According to GGA-PBEsol, RbKPb2Sb2 (P3m1, #156) has an elastic constant C13 of 13.22 GPa, an elastic constant C33 of 25.87 GPa, an elastic constant C44 of 12.20 GPa, a Poisson's ratio (Hill average) of 0.268, a longitudinal speed of sound in a polycrystal of 2.479 km/s and a transverse speed of sound in a polycrystal of 1.396 km/s.
According to HSE06 hybrid DFT, Sr2CoAl (R3m, #160) has an elastic constant C13 of 9.17 GPa, an elastic constant C33 of 36.56 GPa, an elastic constant C44 of 4.40 GPa, a Poisson's ratio (Hill average) of 0.387, a longitudinal speed of sound in a polycrystal of 3.179 km/s and a transverse speed of sound in a polycrystal of 1.367 km/s.